Simulation summary

Compound	Symmetry	Theory	Magnetic moment [μ_B/atom]
triclinic SrAlSi5O2N7	P1, #1	r2SCAN+rVV10	0.00